- Cs1 Mn3 O6 (C2): r²SCAN+U magnetization M 0.00 μ_B/atom
- Ir1 Sb1 Se1 (P2₁/c): r2SCAN theoretical direct gap E_g,dir with spin-orbit coupling included 0.93 eV